Pd$_{6}$Au$_{5}$Bi (Immm)
functional: HSE
theoretical band-gap energy (incl. SOC): 0.00 eV

Ba6ZnRu2O12 (C2/m)
functional: r²SCAN + SOC
MAE/V: 0.047 MJ/m³
anisotropy energy E$_{ani}$: 0.048 meV per magnetic atom

Sc2Cu2Ga (Immm)
functional: r²SCAN
ħω_p: 4.05 eV
rms band velocity at the Fermi level: 3.89 ×10⁵ m/s
product of electrical resistivity ρ and carrier mean free path λ: 12.6 ×10⁻¹⁶ Ω m²
min. plasma freq.: 3.75 eV
maximum Drude plasma frequency: 4.33 eV
ρλ product along the best axis: 11.1 ×10⁻¹⁶ Ω m²

Ti$_{2}$Ta$_{4}$W$_{3}$ (P$\bar{3}$m1)
functional: r²SCAN
normalized volume derivative of the magnetic moment, (V/M)(dM/dV): 4.29
hydrostatic bulk modulus: 210 GPa

Er7IrI12 (R-3), 193Ir Mössbauer spectrum
functional: r²SCAN+rVV10
δ(Ir) relative to metallic Ir: 3.39 mm/s

Li$_{6}$PdH$_{8}$ (Fm$\bar{3}$m)
functional: HSE
max. abs. magnetic moment per Pd atom (within atomic spheres): 0.57 Bohr magnetons

MgPt2Zn6 (C2/m)
functional: r²SCAN
ε$_{1}$ at 633 nm: -8.1
imaginary part of the dielectric function at 633 nm: 20

Ni3Sn2 (R-3m)
functional: r²SCAN
perceptual lightness L*: 78
CIE a*: 3
colour coordinate b*: 13
C*$_{ab}$: 14